- TaMoS4 (Cm): r2SCAN+D3(BJ) average distance between Ta and its 6 nearest neighbours 2.444 Å
- M'-YTaO4 (P2/c): GGA-PBEsol average distance between Ta and its 6 nearest neighbours 2.018 Å
- TaNbCN (Pmm2), superlattice period 1 + 1: GGA-PBE average distance between Ta and its 6 nearest neighbours 2.251 Å
- Sc2TaNbO8 (Cmmm), superlattice period 1 + 1: GGA-PBE average distance between Ta and its 6 nearest neighbours 2.008 Å
- TaNbN2 (Pmm2), superlattice period 4 + 4: GGA-PBE average distance between Ta and its 6 nearest neighbours 2.236 Å
- HfZrTa2Se8 (P2/m): r2SCAN+D3(BJ) average distance between Ta and its 6 nearest neighbours 2.606 Å